Computed values

When TlAgCo2Br6 (space group C2/c, no. 15) is calculated with r²SCAN+U+rVV10, the magnitude of CQ(Co) is 6.81 MHz and the highest zero-field quadrupole resonance frequency of the Co nuclei is 1.43 MHz.

When Ta2AuAl3 (space group P63/mmc, no. 194) is calculated with DFT-r2SCAN, the magnitude of CQ(Al) is 0.500 MHz and the highest zero-field quadrupole resonance frequency of the Al nuclei is 0.146 MHz.

We ran DFT-r2SCAN on K6H2ClF3 (space group C2/m, no. 12) and found that its magnitude of CQ(Cl) is 1.87 MHz and its highest zero-field quadrupole resonance frequency of the Cl nuclei is 1.06 MHz.

When monoclinic lithium manganese sulfate is calculated with r²SCAN+U, the magnitude of CQ(Mn) is 18.8 MHz, the highest zero-field quadrupole resonance frequency of the Mn nuclei is 5.37 MHz, the main component Vzz of the EFG tensor at S is -0.69 ×10²¹ V/m², the EFG asymmetry (S) is 0.69, the magnitude of CQ(S) is 1.16 MHz and the highest zero-field quadrupole resonance frequency of the S nuclei is 0.626 MHz.

We ran r²SCAN+rVV10 on BaLaSe2 (space group P63/mmc, no. 194) and found that its magnitude of CQ(La) is 6.47 MHz, its highest zero-field quadrupole resonance frequency of the La nuclei is 1.39 MHz, its main component Vzz of the EFG tensor at Se is -0.43 ×10²¹ V/m² and its EFG asymmetry (Se) is 0.00.

We ran DFT-r2SCAN on RbGdW2O8 (space group C2/c) and found that its magnitude of CQ(Gd) is 379 MHz, its highest zero-field quadrupole resonance frequency of the Gd nuclei is 196 MHz, its main component Vzz of the EFG tensor at W is 30.3 ×10²¹ V/m² and its EFG asymmetry (W) is 0.73.

We ran r²SCAN+U on Cr2V2OF6 (space group Fd-3m) and found that its magnitude of CQ(V) is 3.50 MHz, its highest zero-field quadrupole resonance frequency of the V nuclei is 0.750 MHz, its main component Vzz of the EFG tensor at O is -0.05 ×10²¹ V/m², its EFG asymmetry (O) is 0.00, its magnitude of CQ(O) is 0.031 MHz and its highest zero-field quadrupole resonance frequency of the O nuclei is 0.009 MHz.

When MgBeGeO4 (space group I-4) is calculated with DFT-r2SCAN, the magnitude of CQ(Be) is 0.032 MHz, the highest zero-field quadrupole resonance frequency of the Be nuclei is 0.016 MHz, the main component Vzz of the EFG tensor at Ge is 4.67 ×10²¹ V/m², the EFG asymmetry (Ge) is 0.00, the magnitude of CQ(Ge) is 22.1 MHz and the highest zero-field quadrupole resonance frequency of the Ge nuclei is 3.69 MHz.